holmium iron garnet (Ho3Fe5O12): calculated and measured properties

### Density
| source | value | notes |
|---|---|---|
| r2SCAN+U | 6.82 g/cm³ | calculated |
| expt. | 6.75 g/cm³ | garnet, X-ray density |
| expt. | 6.77 g/cm³ | garnet, X-ray density |
| expt. | 6.76 g/cm³ | garnet |